binary-encounter-Bethe (BEB) theory on Hartree-Fock orbitals with an ωB97M-V threshold run on gaseous TiCl(OEt), name: chloro(ethoxo)titanium (remark: not checked against measurements; Hartree-Fock's electronic state may differ from DFT's) finished: σ_max (total electron-impact ionization) = 13.5 Å², electron energy at the ionization cross section maximum = 78 eV
binary-encounter-Bethe (BEB) theory on Hartree-Fock orbitals with an ωB97M-V threshold run on gaseous ZrS, name: zirconium monosulfide (remark: not checked against measurements; its ionization threshold is unsure; Hartree-Fock's electronic state may differ from DFT's; a ground state's spin is unsure; spin-contaminated) finished: σ_max (total electron-impact ionization) = 11.3 Å², electron energy at the ionization cross section maximum = 50 eV
binary-encounter-Bethe (BEB) theory on Hartree-Fock orbitals with an ωB97M-V threshold run on gaseous CoCp2, name: bis(cyclopentadienyl)cobalt (remark: not checked against measurements; its ionization threshold is unsure; Hartree-Fock's electronic state may differ from DFT's; a ground state's spin is unsure) finished: σ_max (total electron-impact ionization) = 23.8 Å², electron energy at the ionization cross section maximum = 78 eV
binary-encounter-Bethe (BEB) theory on Hartree-Fock orbitals with an ωB97M-V threshold run on gaseous Al(iPr)2, name: diisopropylaluminium (remark: not checked against measurements) finished: σ_max (total electron-impact ionization) = 20.1 Å², electron energy at the ionization cross section maximum = 68 eV
binary-encounter-Bethe (BEB) theory on Hartree-Fock orbitals with an ωB97M-V threshold run on gaseous AlCl2(OtBu), name: (tert-butoxo)dichloroaluminium (remark: not checked against measurements) finished: σ_max (total electron-impact ionization) = 20.1 Å², electron energy at the ionization cross section maximum = 76 eV
binary-encounter-Bethe (BEB) theory on Hartree-Fock orbitals with an ωB97M-V threshold run on gaseous HfH(NMe2)2, name: bis(dimethylamido)hydridohafnium (remark: not checked against measurements; Hartree-Fock's electronic state may differ from DFT's) finished: σ_max (total electron-impact ionization) = 20.8 Å², electron energy at the ionization cross section maximum = 72 eV
binary-encounter-Bethe (BEB) theory on Hartree-Fock orbitals with an ωB97M-V threshold run on gaseous SbCl2(NCO), name: dichloro(isocyanato)antimony (remark: not checked against measurements) finished: σ_max (total electron-impact ionization) = 13.4 Å², electron energy at the ionization cross section maximum = 76 eV
binary-encounter-Bethe (BEB) theory on Hartree-Fock orbitals with an ωB97M-V threshold run on gaseous Sb(SH)3, name: tris(sulfanyl)antimony (remark: not checked against measurements) finished: σ_max (total electron-impact ionization) = 16.2 Å², electron energy at the ionization cross section maximum = 60 eV
binary-encounter-Bethe (BEB) theory on Hartree-Fock orbitals with an ωB97M-V threshold run on gaseous RhH2F, name: fluorodihydridorhodium (remark: not checked against measurements; Hartree-Fock's electronic state may differ from DFT's; a species has a lower, rearranged form) finished: σ_max (total electron-impact ionization) = 7.03 Å², electron energy at the ionization cross section maximum = 92 eV
binary-encounter-Bethe (BEB) theory on Hartree-Fock orbitals with an ωB97M-V threshold run on gaseous PHF, name: fluorohydridophosphorus (remark: not checked against measurements) finished: σ_max (total electron-impact ionization) = 4.53 Å², electron energy at the ionization cross section maximum = 78 eV
binary-encounter-Bethe (BEB) theory on Hartree-Fock orbitals with an ωB97M-V threshold run on gaseous HCS, name: thioformyl radical finished: σ_max (total electron-impact ionization) = 5.76 Å²
binary-encounter-Bethe (BEB) theory on Hartree-Fock orbitals with an ωB97M-V threshold run on gaseous GeCl2(C2H4), name: dichloro(ethylene)germanium (remark: not checked against measurements) finished: σ_max (total electron-impact ionization) = 14.7 Å², electron energy at the ionization cross section maximum = 68 eV
binary-encounter-Bethe (BEB) theory on Hartree-Fock orbitals with an ωB97M-V threshold run on gaseous In(OH), name: hydroxoindium (remark: not checked against measurements) finished: σ_max (total electron-impact ionization) = 6.04 Å², electron energy at the ionization cross section maximum = 82 eV
binary-encounter-Bethe (BEB) theory on Hartree-Fock orbitals with an ωB97M-V threshold run on gaseous IrCp(PH3), name: (cyclopentadienyl)(phosphine)iridium (remark: not checked against measurements; Hartree-Fock's electronic state may differ from DFT's) finished: σ_max (total electron-impact ionization) = 22.2 Å², electron energy at the ionization cross section maximum = 70 eV
binary-encounter-Bethe (BEB) theory on Hartree-Fock orbitals with an ωB97M-V threshold run on gaseous SiH3(StBu), name: (tert-butanethiolato)silane (remark: not checked against measurements) finished: σ_max (total electron-impact ionization) = 18.2 Å², electron energy at the ionization cross section maximum = 69 eV
binary-encounter-Bethe (BEB) theory on Hartree-Fock orbitals with an ωB97M-V threshold run on gaseous Pt(MeCp)Me, name: methyl(methylcyclopentadienyl)platinum (remark: not checked against measurements; Hartree-Fock's electronic state may differ from DFT's; a ground state's spin is unsure) finished: σ_max (total electron-impact ionization) = 22.9 Å², electron energy at the ionization cross section maximum = 74 eV
binary-encounter-Bethe (BEB) theory on Hartree-Fock orbitals with an ωB97M-V threshold run on gaseous InH3(PH3), name: trihydrido(phosphine)indium (remark: not checked against measurements) finished: σ_max (total electron-impact ionization) = 10.2 Å², electron energy at the ionization cross section maximum = 65 eV
binary-encounter-Bethe (BEB) theory on Hartree-Fock orbitals with an ωB97M-V threshold run on gaseous Ge2H4, name: digermene finished: σ_max (total electron-impact ionization) = 9.43 Å²
binary-encounter-Bethe (BEB) theory on Hartree-Fock orbitals with an ωB97M-V threshold run on gaseous ClNO, name: nitrosyl chloride (remark: not checked against measurements) finished: σ_max (total electron-impact ionization) = 5.88 Å², electron energy at the ionization cross section maximum = 82 eV
binary-encounter-Bethe (BEB) theory on Hartree-Fock orbitals with an ωB97M-V threshold run on gaseous Fe(CO)4(PH3), name: tetracarbonyl(phosphine)iron (remark: not checked against measurements; its ionization threshold is unsure; Hartree-Fock's electronic state may differ from DFT's) finished: σ_max (total electron-impact ionization) = 17.3 Å², electron energy at the ionization cross section maximum = 95 eV
binary-encounter-Bethe (BEB) theory on Hartree-Fock orbitals with an ωB97M-V threshold run on gaseous Co(C2H4), name: (ethylene)cobalt (remark: not checked against measurements; its ionization threshold is unsure; Hartree-Fock's electronic state may differ from DFT's; a ground state's spin is unsure; spin-contaminated) finished: σ_max (total electron-impact ionization) = 8.97 Å², electron energy at the ionization cross section maximum = 68 eV
binary-encounter-Bethe (BEB) theory on Hartree-Fock orbitals with an ωB97M-V threshold run on gaseous TiH2Cl, name: chlorodihydridotitanium (remark: not checked against measurements; Hartree-Fock's electronic state may differ from DFT's) finished: σ_max (total electron-impact ionization) = 7.98 Å², electron energy at the ionization cross section maximum = 66 eV
binary-encounter-Bethe (BEB) theory on Hartree-Fock orbitals with an ωB97M-V threshold run on gaseous SiMe(OMe)2, name: dimethoxo(methyl)silicon (remark: not checked against measurements) finished: σ_max (total electron-impact ionization) = 14.2 Å², electron energy at the ionization cross section maximum = 80 eV
binary-encounter-Bethe (BEB) theory on Hartree-Fock orbitals with an ωB97M-V threshold run on gaseous Sn(iPr)(NMe2)2, name: bis(dimethylamido)(isopropyl)tin (remark: not checked against measurements) finished: σ_max (total electron-impact ionization) = 27.7 Å², electron energy at the ionization cross section maximum = 72 eV